DFT results

ZrGe2SiSe8 (space group C2/m) by DFT-LDA → calculated density 5.656 g cm⁻³, average nearest-neighbor distance ⟨dNN⟩ 2.466 Å, cell parameter a 11.60 Å, cell length b 7.765 Å, unit-cell parameter c 5.844 Å, lattice parameter β (conventional cell) 90.42 °
As2Sn2O7 (space group Fd-3m) by r2SCAN meta-GGA → calculated density 6.168 g cm⁻³, average nearest-neighbor distance ⟨dNN⟩ 2.084 Å, cell parameter a 10.24 Å, As-site bond length averaged over the 8 nearest neighbours 2.385 Å
PTaO4 (space group Cmmm) by DFT (PBE) → calculated density 6.690 g cm⁻³, average nearest-neighbor distance ⟨dNN⟩ 2.009 Å, cell parameter a 6.608 Å, cell length b 6.786 Å, unit-cell parameter c 3.055 Å, P-site bond length averaged over the 6 nearest neighbours 2.027 Å
CuAl2 (space group P-3m1) by DFT (PBEsol) → calculated density 4.515 g cm⁻³, average nearest-neighbor distance ⟨dNN⟩ 2.548 Å, cell parameter a 2.845 Å, unit-cell parameter c 6.168 Å, Cu-site bond length averaged over the 6 nearest neighbours 2.548 Å [experimental value: CuAl2 (θ, tetragonal, I4/mcm): density 4.34 g/cm³]